{"compound": "the reaction Ti(NH3)Br* → Ti(NH3)* + Br* on N/Ti-terminated TiN(100)", "method": "harmonic transition-state theory on r2SCAN+rVV10//rev-vdW-DF2", "remark": "the same calculation in rev-vdW-DF2 missed its lab check on barriers", "log10 of the forward rate constant in s⁻¹ (200 °C)": -0.2, "log10 of the forward rate constant in s⁻¹ (300 °C)": 2.3, "log10 of the forward rate constant in s⁻¹ (400 °C)": 4.0}
{"compound": "the reaction Al(EtCp)Cl* → Al(EtCp)* + Cl* on Al/Ni-terminated NiAl(110)", "method": "harmonic transition-state theory on RPBE//rev-vdW-DF2", "log10 of the forward rate constant in s⁻¹ (200 °C)": 11.0, "log10 of the forward rate constant in s⁻¹ (300 °C)": 11.2, "log10 of the forward rate constant in s⁻¹ (400 °C)": 11.4, "log10 of the backward rate constant in s⁻¹ (300 °C, per site at unit coverages)": 11.3}
{"compound": "the reaction cyclo[CCCHCHCH]* → CCHCHCHC* on Ru/Si-terminated CsCl-type RuSi(110)", "method": "harmonic transition-state theory on optB88-vdW//rev-vdW-DF2", "remark": "the same calculation in rev-vdW-DF2 missed its lab check on barriers", "log10 of the forward rate constant in s⁻¹ (200 °C)": 3.7, "log10 of the forward rate constant in s⁻¹ (300 °C)": 5.4, "log10 of the forward rate constant in s⁻¹ (400 °C)": 6.6, "log10 of the backward rate constant in s⁻¹ (300 °C)": 5.2}
{"compound": "reaction Ru(hfac)2(CO)2* + O* → Ru(CF3C(O)CC(CF3)O)(hfac)(CO)2* + OH* on Ru(0001)", "system": "hfac: hexafluoroacetylacetonate", "method": "harmonic transition-state theory on rev-vdW-DF2", "remark": "this method missed its lab check on barriers", "log10 of the forward rate constant in s⁻¹ (200 °C, per site at unit coverages)": -9.4, "log10 of the forward rate constant in s⁻¹ (300 °C, per site at unit coverages)": -5.3, "log10 of the forward rate constant in s⁻¹ (400 °C, per site at unit coverages)": -2.4, "log10 of the backward rate constant in s⁻¹ (300 °C, per site at unit coverages)": -10.1}
{"compound": "reaction RhO(cod)* → RhO* + cod* on Rh(111)", "system": "cod: 1,5-cyclooctadiene", "method": "harmonic transition-state theory on optB88-vdW//rev-vdW-DF2", "remark": "the same calculation in rev-vdW-DF2 missed its lab check on barriers; DFT didn't follow the whole path", "log10 of the forward rate constant in s⁻¹ (200 °C)": -5.1, "log10 of the forward rate constant in s⁻¹ (300 °C)": -1.9, "log10 of the forward rate constant in s⁻¹ (400 °C)": 0.4, "log10 of the backward rate constant in s⁻¹ (300 °C, per site at unit coverages)": 8.1}
{"compound": "reaction Ir(CH3C(O)CHC(CH2)O)(acac)* → Ir(acac)* + CH3C(O)CHC(CH2)O* on Al/Ir-terminated IrAl(110)", "system": "acac: acetylacetonate", "method": "harmonic transition-state theory on r2SCAN+rVV10//rev-vdW-DF2", "remark": "the same calculation in rev-vdW-DF2 missed its lab check on barriers; the barrier may be far too high, as the path may not begin at the reactant's lowest pose; DFT didn't follow the whole path", "log10 of the forward rate constant in s⁻¹ (200 °C)": -4.9, "log10 of the forward rate constant in s⁻¹ (300 °C)": -1.8, "log10 of the forward rate constant in s⁻¹ (400 °C)": 0.4, "log10 of the backward rate constant in s⁻¹ (300 °C, per site at unit coverages)": -3.6}
{"compound": "SiI2OCH(CH2N(CH3)2)(CH3)(ad) → dmap(ad) + SiI2(ad) on the Ni/Si termination of NiSi(111)", "system": "dmap: 1-dimethylamino-2-propoxide", "method": "harmonic transition-state theory on optB88-vdW//rev-vdW-DF2", "remark": "the same calculation in rev-vdW-DF2 missed its lab check on barriers", "log10 of the forward rate constant in s⁻¹ (200 °C)": 6.6, "log10 of the forward rate constant in s⁻¹ (300 °C)": 7.6, "log10 of the forward rate constant in s⁻¹ (400 °C)": 8.4}
{"compound": "Cu(111) surface reaction between an adsorbed hfac ligand and CH3CH2OH* that produces H(hfac)* and CH3CH2O*", "system": "Hhfac: hexafluoroacetylacetone (enol), hfac: hexafluoroacetylacetonate", "method": "harmonic transition-state theory on RPBE//rev-vdW-DF2", "remark": "a lower minimum lies just before the saddle", "log10 of the forward rate constant in s⁻¹ (200 °C, per site at unit coverages)": 1.2, "log10 of the forward rate constant in s⁻¹ (300 °C, per site at unit coverages)": 2.9, "log10 of the forward rate constant in s⁻¹ (400 °C, per site at unit coverages)": 4.1}
{"compound": "reaction Si3H8* + I* → SiH3SiH2SiH2* + HI* on Sc/Si-terminated ScSi(010) (axes c < a < b)", "method": "harmonic transition-state theory on RPBE//rev-vdW-DF2", "remark": "the program warned about an electronic state; only an estimate, as no saddle converged", "log10 of the forward rate constant in s⁻¹ (200 °C, per site at unit coverages)": -13.1, "log10 of the forward rate constant in s⁻¹ (300 °C, per site at unit coverages)": -8.4, "log10 of the forward rate constant in s⁻¹ (400 °C, per site at unit coverages)": -5.1, "log10 of the backward rate constant in s⁻¹ (300 °C, per site at unit coverages)": 7.0}
{"compound": "MoO2(NH2)Cl*-to-MoO2(HCl)(NH)* conversion on Mo/N-terminated beta-Mo2N(001)", "method": "harmonic transition-state theory on RPBE//rev-vdW-DF2", "remark": "the program warned about an electronic state; probably too high; no saddle, and the path may rise further", "log10 of the forward rate constant in s⁻¹ (200 °C)": -12.5, "log10 of the forward rate constant in s⁻¹ (300 °C)": -7.7, "log10 of the forward rate constant in s⁻¹ (400 °C)": -4.3, "log10 of the backward rate constant in s⁻¹ (300 °C)": 10.0}
{"compound": "elementary step SiIN(CH3)2(ad) → N(CH3)2(ad) + SiI(ad) on TiSi(210) terminated by Si atoms (axis order b < c < a)", "method": "harmonic transition-state theory on r2SCAN+rVV10//rev-vdW-DF2", "remark": "the same calculation in rev-vdW-DF2 missed its lab check on barriers", "log10 of the forward rate constant in s⁻¹ (200 °C)": 2.9, "log10 of the forward rate constant in s⁻¹ (300 °C)": 4.8, "log10 of the forward rate constant in s⁻¹ (400 °C)": 6.1, "log10 of the backward rate constant in s⁻¹ (300 °C, per site at unit coverages)": 9.8}
{"compound": "reaction Ru(C6H6)* → Ru(cyclo[CCHCHCHCHCH])* + H* on Al-terminated RuAl(100)", "method": "harmonic transition-state theory on rev-vdW-DF2", "remark": "this method missed its lab check on barriers", "log10 of the forward rate constant in s⁻¹ (200 °C)": -8.7, "log10 of the forward rate constant in s⁻¹ (300 °C)": -4.9, "log10 of the forward rate constant in s⁻¹ (400 °C)": -2.3, "log10 of the backward rate constant in s⁻¹ (300 °C, per site at unit coverages)": 3.5}
{"compound": "the reaction O2* → 2 O* on Ir(111) precovered with 1.9 (MeCp) per nm²", "system": "1.61 nm² cell", "method": "harmonic transition-state theory on RPBE//rev-vdW-DF2", "log10 of the forward rate constant in s⁻¹ (200 °C)": 12.0, "log10 of the forward rate constant in s⁻¹ (300 °C)": 12.2, "log10 of the forward rate constant in s⁻¹ (400 °C)": 12.3, "log10 of the backward rate constant in s⁻¹ (300 °C, per site at unit coverages)": -3.9}
{"compound": "Pt(CH2)* dissociation into Pt* and CH2* on Si-terminated PtSi(011) (b < a < c setting)", "method": "harmonic transition-state theory on r2SCAN+rVV10//rev-vdW-DF2", "remark": "the same calculation in rev-vdW-DF2 missed its lab check on barriers; the saddle has no imaginary mode on a rigid slab", "log10 of the forward rate constant in s⁻¹ (200 °C)": 7.1, "log10 of the forward rate constant in s⁻¹ (300 °C)": 8.0, "log10 of the forward rate constant in s⁻¹ (400 °C)": 8.7, "log10 of the backward rate constant in s⁻¹ (300 °C, per site at unit coverages)": 10.7}
{"compound": "elementary step CH3CH(CH3)O* + * → CH3CHCH3* + O* on Al3Ti(110) with Al termination", "method": "harmonic transition-state theory on r2SCAN+rVV10//rev-vdW-DF2", "remark": "the same calculation in rev-vdW-DF2 missed its lab check on barriers; the barrier may be too low, as DFT didn't follow the whole path", "log10 of the forward rate constant in s⁻¹ (200 °C)": 5.7, "log10 of the forward rate constant in s⁻¹ (300 °C)": 7.1, "log10 of the forward rate constant in s⁻¹ (400 °C)": 8.0, "log10 of the backward rate constant in s⁻¹ (300 °C, per site at unit coverages)": 0.8}
{"compound": "reaction NiCl2* + SiH3* → NiCl* + SiH3Cl* on Ni-terminated δ-Ni2Si(100) (axes b < a < c)", "method": "harmonic transition-state theory on rev-vdW-DF2", "remark": "this method missed its lab check on barriers; further bonds break past the saddle", "log10 of the forward rate constant in s⁻¹ (200 °C, per site at unit coverages)": 1.6, "log10 of the forward rate constant in s⁻¹ (300 °C, per site at unit coverages)": 3.7, "log10 of the forward rate constant in s⁻¹ (400 °C, per site at unit coverages)": 5.1, "log10 of the backward rate constant in s⁻¹ (300 °C, per site at unit coverages)": 6.9}
{"compound": "the reaction SiCl2OCH3* → CH3O* + SiCl2* on Si-terminated TaSi2(10-12)", "method": "harmonic transition-state theory on r2SCAN+rVV10//rev-vdW-DF2", "remark": "the same calculation in rev-vdW-DF2 missed its lab check on barriers", "log10 of the forward rate constant in s⁻¹ (200 °C)": 7.9, "log10 of the forward rate constant in s⁻¹ (300 °C)": 8.8, "log10 of the forward rate constant in s⁻¹ (400 °C)": 9.5, "log10 of the backward rate constant in s⁻¹ (300 °C, per site at unit coverages)": 11.2}
{"compound": "Langmuir–Hinshelwood reaction between Al(N(CH3)2)2* and Ti(CH3)Cl3* giving Al(N(CH3)2)2Cl* and Ti(CH3)Cl2* on an Al-terminated γ-TiAl(110) slab", "method": "harmonic transition-state theory on rev-vdW-DF2", "remark": "this method missed its lab check on barriers; close to its periodic image, so may depend on the cell's size; a lower minimum lies just before the saddle", "log10 of the forward rate constant in s⁻¹ (200 °C, per site at unit coverages)": 7.3, "log10 of the forward rate constant in s⁻¹ (300 °C, per site at unit coverages)": 8.4, "log10 of the forward rate constant in s⁻¹ (400 °C, per site at unit coverages)": 9.1}
{"compound": "reaction Mo(N(CH3)2)4* → Mo(N(CH3)2)3* + N(CH3)2* on Mo(110) precovered with 3.4 N(CH3)2 per nm²", "system": "1.75 nm² cell", "method": "harmonic transition-state theory on optB88-vdW//rev-vdW-DF2", "remark": "the same calculation in rev-vdW-DF2 missed its lab check on clean surfaces' barriers; may be too fast, as any rise to the separated fragments isn't counted", "log10 of the forward rate constant in s⁻¹ (200 °C)": 9.0, "log10 of the forward rate constant in s⁻¹ (300 °C)": 9.7, "log10 of the forward rate constant in s⁻¹ (400 °C)": 10.2, "log10 of the reaction probability per collision from the gas (300 °C, if the layer doesn't block it)": -6.1}
{"compound": "reaction Rh(CH3CH(CH2)CH3)F2* → Rh(CH3CH(CH2)CH3)F* + F* on Al/Rh-terminated RhAl(110)", "method": "harmonic transition-state theory on optB88-vdW//rev-vdW-DF2", "remark": "the same calculation in rev-vdW-DF2 missed its lab check on barriers; further bonds break past the saddle", "log10 of the forward rate constant in s⁻¹ (200 °C)": 8.1, "log10 of the forward rate constant in s⁻¹ (300 °C)": 9.0, "log10 of the forward rate constant in s⁻¹ (400 °C)": 9.6, "log10 of the backward rate constant in s⁻¹ (300 °C, per site at unit coverages)": 6.2}
{"compound": "CH3NH* → CH3* + NH* on the Si-terminated C49-TiSi2(021) surface (a < c < b)", "method": "harmonic transition-state theory on r2SCAN+rVV10//rev-vdW-DF2", "remark": "the same calculation in rev-vdW-DF2 missed its lab check on barriers", "log10 of the forward rate constant in s⁻¹ (200 °C)": -11.2, "log10 of the forward rate constant in s⁻¹ (300 °C)": -6.8, "log10 of the forward rate constant in s⁻¹ (400 °C)": -3.7, "log10 of the backward rate constant in s⁻¹ (300 °C, per site at unit coverages)": -13.8}
{"compound": "CH2CNCH2(ads) → CH2CN(ads) + CH2(ads) on IrSi(011) with Si termination, axes b < a < c", "method": "harmonic transition-state theory on rev-vdW-DF2", "remark": "this method missed its lab check on barriers", "log10 of the forward rate constant in s⁻¹ (200 °C)": 4.5, "log10 of the forward rate constant in s⁻¹ (300 °C)": 6.1, "log10 of the forward rate constant in s⁻¹ (400 °C)": 7.3, "log10 of the backward rate constant in s⁻¹ (300 °C, per site at unit coverages)": 2.5}
{"compound": "decomposition of surface-bound Ta(C2H5)(CH3)3Cl to surface-bound Ta(CH3)3Cl and C2H5 on aluminum-terminated Al3Ta(110)", "method": "harmonic transition-state theory on optB88-vdW//rev-vdW-DF2", "remark": "the same calculation in rev-vdW-DF2 missed its lab check on barriers", "log10 of the forward rate constant in s⁻¹ (200 °C)": 9.0, "log10 of the forward rate constant in s⁻¹ (300 °C)": 9.6, "log10 of the forward rate constant in s⁻¹ (400 °C)": 10.1, "log10 of the backward rate constant in s⁻¹ (300 °C, per site at unit coverages)": -0.8}
{"compound": "the reaction BN* → B* + N* on Si-terminated tetragonal MoSi2(112)", "method": "harmonic transition-state theory on RPBE//rev-vdW-DF2", "remark": "the surface itself rearranges", "log10 of the forward rate constant in s⁻¹ (200 °C)": -1.8, "log10 of the forward rate constant in s⁻¹ (300 °C)": 0.8, "log10 of the forward rate constant in s⁻¹ (400 °C)": 2.6}